[PBEsol on HSE06 geometries] monoclinic zirconium(IV) oxide, Ni-on-Zr substitution, charge -2, spin 1, about C1 symmetry, nucleus: Ni with 5 O at 1.98 to 2.27 Å, part of the defect and with the most spin (remark: transition-metal guests' couplings missed their lab check; the orbital term is left out, and may be large): dipolar hyperfine parameter T for ⁶¹Ni (A∥ = A_iso + 2T) = 4.59 MHz